Simulation summary

Formula, Symmetry, Theory, ΔEf [eV per atom]
InGa5NPSb4, "Pmm2, orthorhombic", PET-OMat-S (machine-learned potential), -0.11